DFT results

one-shot HSE06 on r²SCAN+rVV10 orbitals and geometries predicts that a free-standing HfO$_{2}$ slab (parent phase: non-polar orthorhombic Pbcn, orientation: (111), cation layers: 5) (hkl in the 4.9 × 5.7 × 5.2 Å cell setting, 1 HF/48 Å² adsorbed on each face) (remark: not checked against measurements; sensitive to the arrangement of H; the k-mesh can miss a band edge) has an electron affinity (from the bulk band edge, mean of both faces) of 2.19 eV. one-shot HSE06 on r²SCAN+rVV10 orbitals and geometries predicts that an unsupported 6-cation-layer (001) slab cleaved from ferroelectric o-ZrO$_{2}$ (Pca21) (polar c axis, 2 NH$_{3}$ adsorbed on each surface per 27 Å² cell, surfaces labeled by the as-cut polarization) (remark: not checked against measurements; the lowest empty level may be a vacuum state; the film left that phase as it relaxed, and what it became depends on the search; sensitive to the arrangement of H; the k-mesh can miss a band edge) has an electron affinity (polarization's positive face) of 0.52 eV, an electron affinity (polarization's negative face) of 1.72 eV and a calculated band gap (counting any surface states) of 4.00 eV. one-shot HSE06 on r²SCAN+rVV10 orbitals and geometries gives a vacuum-separated Hf$_{0.5}$Zr$_{0.5}$O$_{2}$ (010) slab containing 3 cation layers and constructed from the monoclinic structure (space group P21/c) (Hf and Zr alternating from plane to plane, clean and uncapped) (remark: not checked against measurements; it may have no barrier to the lower form; only metastable; the k-mesh can miss a band edge) an electron affinity (from the bulk band edge, face with the higher vacuum level) of 3.16 eV and an electron affinity (from the bulk band edge, face with the lower vacuum level) of 2.79 eV.